Formula & Symmetry & Case & Theory & Remark & Result \\
\hline
monoclinic HfO2 & P21/c & In on Hf's site next to Ta on Hf's site, in its lowest form at each charge & HSE06 & not checked against measurements & (0/+) level relative to the valence band maximum 0.36 eV; rate of change with pressure of E$_{T}$ − E$_{V}$ for the (+1/0) level -6 meV/GPa; pressure dependence of the (+1/0) level depth below E$_{C}$, d(E$_{C}$ − E$_{T}$)/dP 7 meV/GPa \\
a-InGaZnO (In:Ga:Zn = 3:2:1) & - & O atom (bonded to 1 In, 1 Ga and 1 Zn; 3.83 Å from the defect) at an O vacancy holding one H (charge +1; as H on metal; the missing O was bonded to 1 Ga and 3 Zn; nearest metals Ga at 1.8 Å, Zn at 2.1 Å, Zn at 2.4 Å, Zn at 2.5 Å and In at 3.2 Å) & r2SCAN & such values missed their lab check; a learned potential made the glass & C_Q(¹⁷O) 4.97 MHz; η$_{Q}$ 0.56 \\
amorphous Ga-Zn-O with Ga:Zn = 5:1 & - & Ga atom (bonded to 4 O; 2.58 Å from the defect) at an O vacancy holding one H (charge +1; as H on metal; the missing O was bonded to 3 Ga; nearest metals Ga at 1.7 Å, Ga at 1.8 Å, Ga at 2.6 Å, Ga at 3.3 Å and Ga at 3.4 Å) & r2SCAN & not checked against measurements; a learned potential made the glass; includes a lasting rearrangement of the glass; without the cell's charged background, about 0.2 eV higher per unit of positive charge; with the core hole its sign may differ & initial-state contribution to the Ga 1s binding energy shift from the average over Ga atoms in the defect-free film 0.17 eV; initial-state Ga 1s core-level binding energy shift relative to the same atom in the defect-free structure -0.08 eV \\
layered hexagonal (held flat) ZnO with Ca on 8.33% of the cation sites & - & clamped to the wurtzite phase's (0001) plane at -2% biaxial strain, one quasi-random Zn44Ca4O48 cell & r2SCAN & not checked against measurements & total energy relative to the wurtzite-structure film 305.4 meV per formula unit \\
reaction H2O2* → 2 OH* on Ir(111) precovered with 1.9 (MeCp) per nm² & - & cell cross-section 1.61 nm^2 & harmonic transition-state theory on optB88-vdW//rev-vdW-DF2 & the same calculation in rev-vdW-DF2 missed its lab check on clean surfaces' barriers; any barrier to entering the layer is left out; no saddle was found on the path & common logarithm of the reaction probability per surface collision from the gas phase at 300 °C, layer blocking not included 0.0 \\
amorphous In-Zn-O with In:Zn = 1:3 & - & Zn atom (neighbours O at 2.03, 2.04, 2.18 and 2.44 Å; H at 1.63 Å; nearest metal Zn at 3.00 Å; 1.63 Å from the defect) at two interstitial H from a split H2 (charge 0; as one H on metal and a hydroxyl; the metals nearest to either H are Zn at 1.6 Å, Zn at 2.3 Å, Zn at 2.4 Å, Zn at 2.4 Å and Zn at 2.6 Å) & r2SCAN ΔSCF & not checked against measurements; a learned potential made the glass & Zn 2p binding energy relative to the average for zinc in the defect-free film 0.19 eV \\
GaAlSb2 & P-4m2 & Cr on Ga's site, an ordered alloy & r2SCAN+rVV10 with HSE06 band edges & spin-orbit coupling matters here, and is left out; less sure for a partly filled d or f shell; this method missed its lab check & (-/0) level relative to the valence band maximum 0.59 eV; (-/0) level's depth below the conduction band minimum 0.50 eV \\
polar orthorhombic (Pca21) Hf0.75Zr0.25O2 with Si on 6.25% of the cation sites & - & stress-free, one quasi-random Hf23Zr7Si2O64 cell & r2SCAN+rVV10 & - & Q$_{Bader}$(Si), mean 3.30 e; Q$_{Bader}$(Hf), mean 2.73 e; Q$_{Bader}$(Zr), mean 2.69 e; Q$_{Bader}$(O), mean -1.38 e \\